Computed values

ScHf₃Mo₈ intermetallic [R3m] / DFT-r2SCAN / absorption cross section per unit volume of a small sphere in water from 400 to 700 nm: 9.2 μm²/μm³ / absorption cross section per unit volume of a small sphere in water from 700 to 1350 nm: 3.0 μm²/μm³
manganese carbide (Mn₂C) [Pnnm] / DFT-r2SCAN / absorption cross section per unit volume of a small sphere in water from 400 to 700 nm: 14 μm²/μm³ / absorption cross section per unit volume of a small sphere in water from 700 to 1350 nm: 5.7 μm²/μm³
Nb₅Mo₄Ir intermetallic [P4/mmm] / DFT-r2SCAN / absorption cross section per unit volume of a small sphere in water from 400 to 700 nm: 11 μm²/μm³ / absorption cross section per unit volume of a small sphere in water from 700 to 1350 nm: 3.1 μm²/μm³
Y₂Pt₃AuSn₄ intermetallic [P4̄m2] / DFT-r2SCAN / absorption cross section per unit volume of a small sphere in water from 400 to 700 nm: 18 μm²/μm³ / absorption cross section per unit volume of a small sphere in water from 700 to 1350 nm: 7.4 μm²/μm³
LaNi₂Au₃ intermetallic [Imm2] / DFT-r2SCAN / absorption cross section per unit volume of a small sphere in water from 400 to 700 nm: 17 μm²/μm³ / absorption cross section per unit volume of a small sphere in water from 700 to 1350 nm: 4.3 μm²/μm³
strontium aluminum germanide (SrAl₃Ge₃) [R3̄] / DFT-r2SCAN / absorption cross section per unit volume of a small sphere in water from 400 to 700 nm: 6.5 μm²/μm³ / absorption cross section per unit volume of a small sphere in water from 700 to 1350 nm: 8.5 μm²/μm³
tantalum molybdenum telluride (Ta₂MoTe₆) [C2/m] / r2SCAN+rVV10 / absorption cross section per unit volume of a small sphere in water from 400 to 700 nm: 8.9 μm²/μm³ / absorption cross section per unit volume of a small sphere in water from 700 to 1350 nm: 5.3 μm²/μm³
rhodium zirconium antimonide (Rh₂ZrSb) [P6₃/mmc] / DFT-r2SCAN / absorption cross section per unit volume of a small sphere in water from 400 to 700 nm: 9.6 μm²/μm³ / absorption cross section per unit volume of a small sphere in water from 700 to 1350 nm: 5.1 μm²/μm³
Li4Hg [I4/m] / DFT-r2SCAN / absorption cross section per unit volume of a small sphere in water from 400 to 700 nm: 44 μm²/μm³ / absorption cross section per unit volume of a small sphere in water from 700 to 1350 nm: 2.7 μm²/μm³
cesium palladium sulfide (CsPdS) [C2/m] / r2SCAN+rVV10 / absorption cross section per unit volume of a small sphere in water from 400 to 700 nm: 12 μm²/μm³ / absorption cross section per unit volume of a small sphere in water from 700 to 1350 nm: 7.7 μm²/μm³
Ir₃Te₂Se₆ [R3̄] / DFT-r2SCAN / absorption cross section per unit volume of a small sphere in water from 400 to 700 nm: 7.4 μm²/μm³ / absorption cross section per unit volume of a small sphere in water from 700 to 1350 nm: 2.6 μm²/μm³
hafnium zirconium nickel phosphide (HfZr₂Ni₄P₄) [Pm] / DFT-r2SCAN / absorption cross section per unit volume of a small sphere in water from 400 to 700 nm: 13 μm²/μm³ / absorption cross section per unit volume of a small sphere in water from 700 to 1350 nm: 4.1 μm²/μm³
CaZnGa [P-6m2] / DFT-r2SCAN / absorption cross section per unit volume of a small sphere in water from 400 to 700 nm: 28 μm²/μm³ / absorption cross section per unit volume of a small sphere in water from 700 to 1350 nm: 3.5 μm²/μm³
manganese gallium silicide (MnGaSi) [I4/mmm] / DFT-r2SCAN / absorption cross section per unit volume of a small sphere in water from 400 to 700 nm: 6.4 μm²/μm³ / absorption cross section per unit volume of a small sphere in water from 700 to 1350 nm: 6.2 μm²/μm³
lanthanum tantalum rhodium germanide (La₂TaRh₃Ge₄) [P4̄m2] / DFT-r2SCAN / absorption cross section per unit volume of a small sphere in water from 400 to 700 nm: 17 μm²/μm³ / absorption cross section per unit volume of a small sphere in water from 700 to 1350 nm: 5.7 μm²/μm³
TbPdTl intermetallic [P6̄2m] / DFT-r2SCAN / absorption cross section per unit volume of a small sphere in water from 400 to 700 nm: 15 μm²/μm³ / absorption cross section per unit volume of a small sphere in water from 700 to 1350 nm: 6.0 μm²/μm³
InSnBi2 [Fm-3m] / r2SCAN+rVV10 / absorption cross section per unit volume of a small sphere in water from 400 to 700 nm: 6.9 μm²/μm³ / absorption cross section per unit volume of a small sphere in water from 700 to 1350 nm: 1.9 μm²/μm³
Sc₄PdPt₂Au intermetallic [R3̄m] / DFT-r2SCAN / absorption cross section per unit volume of a small sphere in water from 400 to 700 nm: 31 μm²/μm³ / absorption cross section per unit volume of a small sphere in water from 700 to 1350 nm: 6.3 μm²/μm³
cobalt palladium indium selenide (CoPd₃In₂Se₆) [P3̄m1] / DFT-r2SCAN / absorption cross section per unit volume of a small sphere in water from 400 to 700 nm: 16 μm²/μm³ / absorption cross section per unit volume of a small sphere in water from 700 to 1350 nm: 4.6 μm²/μm³
samarium palladium germanide (SmPd₂Ge) [Pnma] / DFT-r2SCAN / absorption cross section per unit volume of a small sphere in water from 400 to 700 nm: 16 μm²/μm³ / absorption cross section per unit volume of a small sphere in water from 700 to 1350 nm: 4.6 μm²/μm³
Nb₁₀Si₆C [P3̄1m] / DFT-r2SCAN / absorption cross section per unit volume of a small sphere in water from 400 to 700 nm: 13 μm²/μm³ / absorption cross section per unit volume of a small sphere in water from 700 to 1350 nm: 4.5 μm²/μm³
SrMg₂InGa intermetallic [I4mm] / DFT-r2SCAN / absorption cross section per unit volume of a small sphere in water from 400 to 700 nm: 19 μm²/μm³ / absorption cross section per unit volume of a small sphere in water from 700 to 1350 nm: 6.2 μm²/μm³
VWMo₆ intermetallic [P4/mmm] / DFT-r2SCAN / absorption cross section per unit volume of a small sphere in water from 400 to 700 nm: 9.6 μm²/μm³ / absorption cross section per unit volume of a small sphere in water from 700 to 1350 nm: 4.0 μm²/μm³
ScMg₂Zn intermetallic [Cmcm] / DFT-r2SCAN / absorption cross section per unit volume of a small sphere in water from 400 to 700 nm: 20 μm²/μm³ / absorption cross section per unit volume of a small sphere in water from 700 to 1350 nm: 5.2 μm²/μm³
potassium zirconium tin telluride (K₂ZrSnTe₄) [P2/m] / r2SCAN+rVV10 / absorption cross section per unit volume of a small sphere in water from 400 to 700 nm: 10 μm²/μm³ / absorption cross section per unit volume of a small sphere in water from 700 to 1350 nm: 4.3 μm²/μm³
Sc2IrPtGa4 [Amm2] / DFT-r2SCAN / absorption cross section per unit volume of a small sphere in water from 400 to 700 nm: 16 μm²/μm³ / absorption cross section per unit volume of a small sphere in water from 700 to 1350 nm: 5.5 μm²/μm³
Pt₅Au₃ intermetallic [Cmmm] / DFT-r2SCAN / absorption cross section per unit volume of a small sphere in water from 400 to 700 nm: 17 μm²/μm³ / absorption cross section per unit volume of a small sphere in water from 700 to 1350 nm: 3.0 μm²/μm³
Ca₃YPd₄ intermetallic [P4/mmm] / DFT-r2SCAN / absorption cross section per unit volume of a small sphere in water from 400 to 700 nm: 38 μm²/μm³ / absorption cross section per unit volume of a small sphere in water from 700 to 1350 nm: 4.0 μm²/μm³
titanium tungsten germanide (Ti₄W₂Ge₅) [Ibam] / DFT-r2SCAN / absorption cross section per unit volume of a small sphere in water from 400 to 700 nm: 13 μm²/μm³ / absorption cross section per unit volume of a small sphere in water from 700 to 1350 nm: 4.9 μm²/μm³
Y₂RhZn₃ intermetallic [Cm] / DFT-r2SCAN / absorption cross section per unit volume of a small sphere in water from 400 to 700 nm: 20 μm²/μm³ / absorption cross section per unit volume of a small sphere in water from 700 to 1350 nm: 4.5 μm²/μm³
Sr₂CaGa₂ intermetallic [R3̄m] / DFT-r2SCAN / absorption cross section per unit volume of a small sphere in water from 400 to 700 nm: 21 μm²/μm³ / absorption cross section per unit volume of a small sphere in water from 700 to 1350 nm: 5.1 μm²/μm³
Ti₃Rh intermetallic [Pm3̄n] / DFT-r2SCAN / absorption cross section per unit volume of a small sphere in water from 400 to 700 nm: 16 μm²/μm³ / absorption cross section per unit volume of a small sphere in water from 700 to 1350 nm: 3.4 μm²/μm³